DFT results

* Sn2Pb3Se2Te3 [C2/m, no. 12]: HISS (remark: doubtful) mean electron mass 0.14 m_e
* BeCu2SiS4 [Ama2]: r²SCAN+D3(BJ) mean electron mass 0.51 m_e
* full-Heusler GaCo2Zr, +2% biaxial strain in the (001) plane, other dimensions held: DFT (LDA) orbital moment of the most magnetic element 0.021 μB, energy relative to the unstrained cell 12.74 meV/atom, mean in-plane stress, positive in tension 7.856 GPa
* manganese selenide (Mn3Se4) [Fd-3m, no. 227]: HSE12s volume 23.5 Å³/atom
* intermetallic V4Fe5Ga [P4/mmm, no. 123]: DFT-r2SCAN (remark: doubtful) calculated band gap 0.00 eV
* Sn4AuCuZrHf [Pmm2, no. 25]: DFT (LDA) density of states within about 0.2 eV of the Fermi level 0.483 states/eV per atom
* hafnium vanadium carbide (HfV2C) [Cmcm, no. 63]: MACE-MPA-0 (machine-learned potential) bulk modulus 169 GPa
* aluminum gallium selenide (AlGaSe2) [Cm, no. 8], on the lattice of AlGaTe2: HSE06+D3 calculated band gap 1.04 eV